DFT results

1. NH2/NH-terminated β-Si3N4(0001) (6.0 NH2 nm⁻², 6.0 NH nm⁻²), band of the antisymmetric deformation of CH3 bonded to C (mixed with the bend of CH bonded to two C and Ru; 3 modes per cell) at the reacting site after the step N-H* + Ru(EtCp)(dmpd) → N-Ru(EtCp)* + Hdmpd (dmpd = 2,4-dimethylpentadienyl), 1.5 nm² per periodic cell: r2SCAN+rVV10 (remark: the product may have lower forms) proportion of the band due to the named motion 51 %
2. pristine Mo(110) slab, band of the bend of CH bonded to two C and two Mo (mixed with the bend of CH bonded to two C and Mo; C-C stretch of CH bonded to two C and two Mo; the 6th highest in wavenumber of 7 such; 2 modes per cell) at the reacting site after the step RuCp2 → Ru(C5H5)* + C5H5*, 1.1 nm² per periodic cell: r2SCAN+rVV10 (remark: the product may have lower forms) proportion of the band due to the named motion 56 %